{"compound": "ZrSSe", "space_group": "P-3m1", "system": "2D sheet, 2 layers", "method": "PBE+D3(BJ)", "average nearest-neighbor distance ⟨d_NN⟩ [Å]": 2.602, "thickness between the outermost atoms [Å]": 8.976, "mean interlayer distance [Å]": 6.003}
{"compound": "ordered Mg0.25Zn0.75O", "space_group": "P3m1", "system": "substitutional lithium on the magnesium site, 1 in 4", "method": "r²SCAN+D4", "remark": "doubtful: it includes the strain energy of another functional's geometry", "substitution energy [eV]": 3.5}